Calculated properties

Compound; Space group; Case; Theory; Remark; Result
zinc-blende InP; F-43m; C on P's site next to a vacancy of P, in its lowest form at each charge; HSE06; -; "lowest principal elastic dipole moment at charge 0 (positive sign: defect expands the lattice) -18.5 eV; middle principal value of the elastic dipole tensor Pij at q = 0 (positive = expands the crystal) -11.9 eV; highest principal component of the elastic dipole tensor, P_max (charge state 0, positive for expansion of the host) -8.7 eV"
sphalerite ZnSe; -; substitutional indium on the zinc site, defects of charge +1 at 1 × 10²⁰ cm⁻³, no scattering by free electrons or holes; PBEsol (partly with r2SCAN force constants) + T-matrix and Boltzmann transport; "the same calculation in r2SCAN missed its lab check on dopants that give free carriers; the defect's scattering is probably a little low"; lattice thermal conductivity κL at room temperature including only the force-constant perturbation of the defect 17.3 W/(m·K)
non-crystalline Ga-Zn oxide of metal composition Ga:Zn = 1:1; -; "Zn atom (with a share of the trapped electrons; neighbours O at 1.95 and 2.10 Å; nearest metal Zn at 2.48 Å; 1.43 Å from the defect) at an O vacancy (charge 0; the missing O was bonded to 1 Ga and 3 Zn; nearest metals Zn at 1.4 Å, Zn at 1.8 Å, Zn at 2.1 Å, Ga at 2.2 Å and Ga at 3.5 Å)"; r²SCAN; "such values missed their lab check; a learned potential made the glass; the sign means little, as η is near 1"; "QCC C_Q for Zn-67 29.8 MHz; η (EFG) 0.98"
amorphous In-Ga-Zn-O (In:Ga:Zn = 2:1:2); -; "O atom (bonded to 2 In and 1 Zn; 2.76 Å from the defect) at an O vacancy holding two H (charge +2; as one H on metal and a hydroxyl; the missing O was bonded to 1 In, 1 Ga and 1 Zn; nearest metals Ga at 1.7 Å, In at 2.3 Å, Zn at 2.4 Å, In at 3.3 Å and Zn at 3.4 Å)"; r²SCAN; "such values missed their lab check; a learned potential made the glass"; "¹⁷O NMR quadrupolar coupling parameter C_Q 5.25 MHz; η (EFG) 0.62"
the gas-phase reaction MoO2Br2 + Si(OH)3(Si(OH)3) → MoO2(Si(OH)3)Br + SiBr(OH)3; -; "second reactant: a molecular model of an oxygen vacancy, which is an Si-Si bond; surface modeled: silica"; CCSD(T)//ωB97X-D3(BJ); "not checked against measurements; a species has a lower, rearranged form"; ΔH of reaction at 298 K 9.9 kJ/mol
corundum (Al₂O₃); -; substitutional platinum on the aluminum site, charge 0, spin 1/2, about C1 symmetry, nucleus: O with 3 Al at 1.84 to 1.99 Å and 1 Pt at 2.00 Å, 2.0 Å from the atom with the most spin, mean of 2 alike; HSE06; -; "isotropic part of the ¹⁷O hyperfine tensor -10.5 MHz; anisotropic ¹⁷O hyperfine coupling constant b (A∥ = a + 2b) -3.07 MHz; ¹⁷O quadrupole coupling constant -5.04 MHz; quadrupole asymmetry parameter 0.62; local spin population from Voronoi analysis 0.014 electrons; local s-channel spin population (PAW-sphere projection) 0.001 electrons"
reaction Hf(cyclo[C(CH2)CHCHCHCH])(MeCp)* → Hf(MeCp)* + cyclo[C(CH2)CHCHCHCH]* on Hf/N-terminated HfN(100); -; -; rev-vdW-DF2; "the barrier may be far too high, as the path may not begin at the reactant's lowest pose; DFT didn't follow the whole path"; "Hf–C distance in the transition state, breaking bond 3.41 Å; TS imaginary mode frequency with a frozen slab (absolute value) 72 1/cm; q_ads(TS), net Bader charge -1.01 e; ΔE_ZPE‡ for the forward reaction -0.01 eV"
fluorinated m-HfO₂(1̄11), F areal density 18.3 × 10¹⁴ cm⁻²; -; ligand transfer F* + Si(CH3)3(NMe2) → NMe2* + SiF(CH3)3, which hands NMe2 to a top Hf atom (originally bonded to 5 F and 3 O), cell area 1.31 nm²; HSE06-D3(BJ)//r2SCAN+rVV10; "r2SCAN+rVV10 missed its lab check on barriers; a lower path may exist; the starting site has a lower form; the surface is metastable, as it has a lower form"; "activation energy Ea, referenced to the adsorbed state 1.21 eV; relative energy of the transition state, with the separated reactants as zero 0.48 eV; reverse barrier from the adsorbed products 0.95 eV; overall activation barrier including product desorption (maximum energy increase from any state to a subsequent one) 1.21 eV"
hydroxylated anatase TiO2(001), with 4.7 terminal OH per nm²; -; "surface O atom (bonded to H and Ti, and to Zr of the adsorbate; 0.4 Å above the adsorbate-free surface's top heavy atom) beside intact adsorbed ZrCl4, coverage 0.78 per nm²"; PBEsol ΔSCF on r2SCAN+rVV10 geometries; "its lab check passed, but had no case like this; the real surface's full reconstruction is left out"; "O 1s core ionization energy (relative to the vacuum level of the surface with no adsorbate, calibrated using one experimental peak) 537.26 eV; EB(O 1s) − EB(substrate O 1s) 1.58 eV"
non-crystalline In-Ga oxide of metal composition In:Ga = 3:1; -; Ga atom (bonded to 4 O at 1.83 to 1.87 Å), quenched structure 5, no defects; r2SCAN with semicore states; "such values missed their lab check; a learned potential made the glass"; ⁷¹Ga QCC (C_Q) 13.1 MHz
non-crystalline In-Ga oxide of metal composition In:Ga = 1:5; -; O atom (bonded to 3 Ga at 1.82 to 2.02 Å), quenched structure 8, no defects; r2SCAN with semicore states; "such values missed their lab check; a learned potential made the glass"; ¹⁷O NMR quadrupolar coupling parameter C_Q 3.24 MHz
a-SiO₂ carrying 1.4 free OH nm⁻²; -; reaction Si(OCH3)3* + CH3OH(g) → Si(OCH3)4* + H* (on O) at a top Si atom (originally bonded to 4 O), cell area 1.45 nm²; RPBE//r2SCAN+rVV10; "not checked against measurements; a state may be metastable; another Si also takes a fifth neighbour, which the equation doesn't show; one patch of a glass that a learned potential made; the site is in a strained three-membered ring; the surface is metastable, as it has a lower form"; reaction energy for uptake of the ligand 0.14 eV
sinoite (Si₂N₂O); -; substitutional chromium on the silicon site, charge -2, spin 2, about C1 symmetry, nucleus: Si with 1 O at 1.65 Å and 3 N at 1.65 to 1.76 Å, 3.22 Å from the atom with the most spin; PBEsol on HSE06 geometries; -; local spin population from Voronoi analysis 0.013 electrons
wurtzite GaN; -; complex formed by substitutional manganese on the gallium site and substitutional calcium on the gallium site, charge 0, spin 3/2, about Cs symmetry, nucleus: Ga with 4 N at 1.94 to 1.97 Å, 3.14 Å from the atom with the most spin, mean of 2 alike; DD-PBE0 on HSE06 geometries; the isotropic part lacks core polarization; "isotropic hf interaction constant a of ⁶⁹Ga 13.3 MHz; axial hyperfine coupling constant b of ⁶⁹Ga (with A∥ = a + 2b) 0.85 MHz"
MgO; Fm-3m; Li on Mg's site next to a vacancy of O, charge +1, atom: O with 5 Mg at 2.03 to 2.13 Å and 1 Li at 2.15 Å, 2.1 Å from the defect; HSE06 ΔSCF on r2SCAN geometries; such values missed their lab check; O 1s core-level shift relative to the perfect crystal 0.09 eV
one additional F atom incorporated in an amorphous W₄N matrix; -; in one simulation cell, at the highest saddle point of the most favorable long-range diffusion path, 2.03, 2.05 and 2.38 Å from neighboring W atoms, excluding zero-point energy; r²SCAN; "not checked against measurements; the glass itself settled at a site, which makes this unsure; a most stable site has a host atom moved to another place, and a lower one may have been missed; for H in metallic glasses such barriers are mostly above the measured ones; a learned potential made the glass"; activation energy for diffusion Qd 2.27 eV
a-Ta₂O₅ with OH coverage of 4.7 nm⁻²; -; "C atom (in C8H20N2OTa; bonded to 3 H and C; C-C 1.53 Å; one of 4 alike) of the adsorbed product of the step O-Ta(NtBu)(NEt2)2* + H2O → O-Ta(NtBu)(NEt2)(OH)* + HNEt2 (earlier: Ta(NtBu)(NEt2)3 binds at O-H and loses NEt2 as HNEt2), at a coverage of 0.79/nm²"; HSE06 ΔSCF on r2SCAN+rVV10 geometries; "its lab check passed, but had no case like this; one small patch, and a learned potential made the glass; the surface is metastable, as it has a lower form; the product may have lower forms"; C 1s core ionization energy (relative to the vacuum level of the surface with no adsorbate, calibrated using one experimental peak) 288.94 eV
SiH₂Cl₂* ⟶ SiHCl₂* + H* on a 19.1 nm⁻² Ir-precovered, Si-terminated IrSi(011) surface (b < a < c); -; A = 1.57 nm²; harmonic transition-state theory on RPBE//rev-vdW-DF2; the saddle is mainly another motion than the bond's breaking; log10 of the reactive sticking probability at 300 °C -7.4
HfZrO4; P-1; As on O's site, an ordered alloy, on the 2i site with 1 Hf + 2 Zr + 1 O neighbours at a mean 2.20 Å; r2SCAN with HSE06 band edges; "a further charge may be stable; this method missed its lab check"; maximum stable charge state, q_max 7 e
cleavage of the Si–Si bond in the Si cluster model SiH₂(SiH₃)-SiH₃ by aqueous OH⁻; -; extra explicit waters: 2, etchant: 1 M, mechanism: associative; ωB97M-V/SMD//B3LYP-D4; this method missed its lab check; "gas-phase electronic contribution to the activation free energy at 25 °C -110.7 kJ/mol; implicit solvation term in ΔG‡ (25 °C) 99.4 kJ/mol; zero-point component ΔE_ZPE of the Gibbs activation energy at 25 °C 6.4 kJ/mol; thermal enthalpy contribution to the Gibbs free energy of activation at 25 °C 2.6 kJ/mol; activation entropy term −TΔS‡ at 25 °C 40.7 kJ/mol"
H at the Σ27(115)[11̄0] STGB in fcc Cu; -; one segregated atom for every 1.00 nm² of boundary; RPBE; only its sign in r2SCAN was checked against measurements; ΔW_sep per solute atom (Rice-Wang), solute at the most stable site of either fracture surface, negative for embrittlement -0.55 eV
bare β-Mo₂N(001); -; ordered monolayer of the amine C8H19N (R-NH2 → RNH2*, R = octyl); BEEF-vdW on rev-vdW-DF2 geometries; "not checked against measurements; r2SCAN+rVV10's magnetism here may be an artefact; the uncoated surface has a lower, rebuilt form; a small difference, which magnifies errors"; grafting energy per additional molecule between grafting densities of 3.69 and 5.54 nm⁻² (negative = favourable) -0.9 eV
amorphous silicon oxycarbide with 9% C and no H (modelled as Si42C10O64); -; reaction Si-C + CH3OH → Si-OCH3 + H-C of one molecule with one Si-C bond, at one 1.93 Å bond picked as typical, with the attacked Si bonded to 2 O and 2 C, and the leaving C to 4 Si at angles of 109°, 113° and 117° to the bond; PBE0-D3(BJ) on r2SCAN+rVV10 geometries; the glass is a bond-switching model; "calculated band gap Eg at Γ of the pristine host (no molecule present) 6.71 eV; calculated Γ–Γ gap of the periodic cell at the reactant-complex geometry 6.75 eV; calculated E_LUMO − E_HOMO at Γ for the TS cell 6.79 eV; calculated band gap Eg of the simulation cell (Γ point, product) 6.85 eV"
SiH₂* → SiH* + H* on the Si-terminated tetragonal MoSi₂(112) surface; -; -; rev-vdW-DF2; this method missed its lab check; Ea from the adsorbed reactant 0.57 eV